Calculated properties

When InAlGaP$_{2}$As (C2) is calculated with r2SCANh, the volume per atom is 22.7 Å³/atom.
We ran HSE06 on Al$_{3}$As$_{2}$Sb (P6$_{3}$mc) and found that its volume per atom is 25.0 Å³/atom.
We ran r²SCAN on BiSb (bismuth antimonide) (R3m) and found that its volume per atom is 34.3 Å³/atom.
When Sn4GeSe5 (I4) is calculated with MACE-MPA-0 (machine-learned potential), the volume per atom is 26.9 Å³/atom.
When MnFeNi5Ga (Amm2) is calculated with r²SCAN (remark: doubtful), the volume per atom is 11.5 Å³/atom.
We ran PBEsol on SrCoGe$_{2}$O$_{6}$ (C2/c) and found that its volume per atom is 12.4 Å³/atom.
When Sc$_{3}$CoCu$_{2}$ (Cmmm) is calculated with SevenNet-0 (machine-learned potential), the volume per atom is 16.6 Å³/atom.
When CsInBr$_{3}$ (P$\bar{1}$) is calculated with r²SCAN, the volume per atom is 43.7 Å³/atom.